DFT results

Q: What does GGA-PBEsol give for the tetragonal FePt4Pd4(110) surface [I4/mmm, No. 139] (slab thickness = 5.8 Å)?
A: The surface energy γ is 1.96 J m⁻².

Q: What does r2SCAN+SOC give for the hexagonal La3Ir2PtSn3(10-10) surface [P-62m, No. 189] (slab thickness = 19.4 Å) (remark: doubtful: it includes the strain energy of another functional's geometry)?
A: The surface energy γ is 1.12 J m⁻².

Task: estimate the MACE-MPA-0 (machine-learned potential) result for the rhombohedral HfTi3C2N2(11-20) surface [R3m, No. 160] (slab thickness = 4.6 Å).
Answer: surface energy γ 3.09 J m⁻²

Q: What does vdW-DF-cx give for the rhombohedral BaRhPd2Ga4(11-20) surface [R-3m, No. 166] (slab thickness = 8.5 Å) (remark: doubtful: it includes the strain energy of another functional's geometry)?
A: The surface energy γ is 1.12 J m⁻².